Crystal & Symmetry & System & Theory & Lowest zone-center optical phonon frequency (negative if imaginary) [cm^-1] \\
\hline
Ni₃Sn₄ & C2/m, #12 & at 15 GPa & PBEsol & 109.5 \\